At the PBEsol+U level, chromium niobate (CrNbO4) (No. 65) (ferromagnetic order) shows a maximum spin magnetic moment on a single atom of 2.948 Bohr magnetons.

According to WC, MgPb2S2Se (No. 156) has a harmonic mean of the directional hole effective masses of 0.664 m0.

According to PBEsol, Ag2CuIn (No. 31) has an average volume per atom of 16.4 Å3/atom.

At the PET-MAD-S 1.6 (machine-learned potential) level, Ca3PI3 (Pm-3m) (remark: without LO-TO splitting) shows a highest-frequency Γ mode without LO–TO splitting of 193 1/cm.

At the MACE-MPA-0 (machine-learned potential) level, K3ClI2 (No. 164) shows an average volume per atom of 41.1 Å3/atom.

At the PBEsol level, Ni2Cu3Al3 (No. 99) (at 10 GPa) shows a volume change of -5.794 %.

At the PBE level, In2PN (No. 115) shows a stiffness matrix element C44 of 44.29 GPa.

According to PBEsol, FeAsI (Pmn21) has a Debye characteristic temperature from elastic data of 371.0 K.

According to PBEsol, Ba3B2P4 (No. 19) has a harmonic mean of the directional hole effective masses of 1.855 m0.

At the PBE level, Mg5In (No. 189) (uniaxial strain ε = +0.75% along [0001]) shows an average volume per atom of 23.0 Å3/atom.

At the PBE level, ZrN (P63/mmc) shows a calculated density of 7.197 g cm⁻³, a mean NN distance of 2.300 angstrom, a lattice constant a of 3.194 angstrom, a cell parameter along the c axis of 5.497 angstrom and a mean Zr-site bond distance (CN = 6) of 2.300 angstrom. Experiment gives ZrN (Fm-3m) a density of 7290 kg/m³, or 7.29 g/cm³ (theoretical, fully dense).

At the GFN1-xTB (tight binding) level, titanium(II) sulfide (TiS) (No. 187) (uniaxial strain ε = +1% along [0001]) shows a frequency of the lowest Γ-point optical mode (negative values denote imaginary frequencies) of 239.7 1/cm.

At the SevenNet-l3i5 (machine-learned potential) level, Zr3TiO8 (I-42m) (+2% biaxial strain in the (110) plane) shows an elastic strain energy of 2.197 meV atom⁻¹ and an average of the two in-plane principal stresses (tension taken as positive) of 1.748 GPa.

At the PBE level, FeCoB2 (No. 74) shows a magnetic moment of 0.33 μB per atom.

According to HSE06@PBE, SrCaHfZrO6 (No. 216) (at 6 GPa) has a calculated lowest direct bandgap of 5.447 eV.

According to MACE-MPA-0 (machine-learned potential), MoZr2TiSi8 (Amm2) (+2.4% shear strain between [100] and [001]) has an elastic strain energy of 2.658 meV atom⁻¹ and a σ_shear of 2.300 GPa.

At the PBE level, NaLiNbO2 (No. 156) (at 7.5 GPa) shows a volume change of -9.709 %.

According to PBEsol, NiCu3Al4 (No. 47) (uniaxial strain ε = +1.2% along [100]) has a maximum first-shell bond length around aluminum of 2.983 angstrom and an average transverse strain of -0.473 %.

At the PBE level, Hf2TiVN4 (No. 10) (under biaxial strain of -2.4% in the (001) plane, other dimensions fixed) shows a mean density of states in a window of roughly ±0.4 eV centred on E_F of 0.367 states/eV per atom, a maximum spin magnetic moment on a single atom of 0.995 Bohr magnetons, an elastic strain energy of 23.84 meV atom⁻¹ and an average of the two in-plane principal stresses (tension taken as positive) of -15.85 GPa.

At the PBE level, MnCoPt (P3m1) shows a calculated density of 12.65 g cm⁻³, a mean NN distance of 2.528 angstrom, a lattice constant a of 4.182 angstrom, a cell parameter along the c axis of 2.678 angstrom and a mean Pt-site bond distance (CN = 14) of 2.759 angstrom.

According to PBEsol, Ba2SrTi3O9 (Cm) (+1.5% biaxial strain in the (001) plane) has a maximum first-shell bond length around barium of 2.956 angstrom and an out-of-plane strain ε_⊥ for the (001) orientation of -1.127 %.

At the PBE level, Y6ScGaN8 (C2/m) shows a lattice constant a of 22.10 angstrom, a b-axis lattice constant of 3.381 angstrom, a cell parameter along the c axis of 5.931 angstrom, a calculated density of 5.730 g cm⁻³, a mean NN distance of 2.359 angstrom and a β (conventional cell) of 96.05 deg.

At the r2SCAN level, niobium arsenide (NbAs) (No. 194) shows a mean density of states in a window of roughly ±0.2 eV centred on E_F of 0.408 states/eV per atom, a mean Fermi speed of 3.166 10⁵ m/s and an energy per atom referenced to the I41md structure of 73.64 meV atom⁻¹.

At the HSE06@PBE level, Ga5AlN6 (No. 156) (-3.6% equibiaxial strain in (10-10)) shows a calculated lowest direct bandgap of 3.458 eV.